Simulation summary

Formula & Method & Remark & Result \\
\hline
cubic SrTl(100) contact to chalcopyrite-type CuPN$_2$(101) & r²SCAN+rVV10 with HSE06 band edges & this method failed a lab check: a barrier's change between two metals on one substrate & electron barrier 1.85 eV; hole barrier 1.43 eV \\
I4/mmm SrO2(001) on Fd-3m ZnAl2S4(100) & r²SCAN+rVV10 & - & work of separation 0.398 J/m²; shortest distance across 1.88 Å; interface dipole -2.23 eV \\
α-Zn$_2$SiO$_4$(12-3-1)/rhombohedral Sb$_2$Te$_3$(0001) interface, fit 2 & r²SCAN+rVV10 with HSE06 band edges & - & valence offset (film less substrate) -2.42 eV; conduction offset (film less substrate) 2.22 eV \\
trigonal La$_2$O$_2$Se(01-11)/cubic BaSnO$_3$(110) interface, fit 2 & r²SCAN+rVV10 with HSE06 band edges & - & valence offset (film less substrate) 2.42 eV; conduction offset (film less substrate) 3.10 eV \\